L21 InAg2Ho / DFT-r2SCAN (remark: 4f levels left out) / calculated VBM–CBM gap: 0.00 eV
KBeBi (P63/mmc) / r2SCAN+rVV10 / calculated VBM–CBM gap: 0.94 eV
BaAc$_2$Si$_2$O$_8$ (R$\bar{3}$m, rhombohedral) / DFT-HSE06 / calculated VBM–CBM gap: 5.92 eV
BaSr$_2$Hf$_2$O$_7$ (barium strontium hafnium oxide) (I4/mmm, tetragonal) / PBE0 / calculated VBM–CBM gap: 5.93 eV